Calculated properties

HISS run on Nb5Pd4Au (P4/mmm), (110) surface, 5.9 Å film finished: calculated energy band gap = 0.0 eV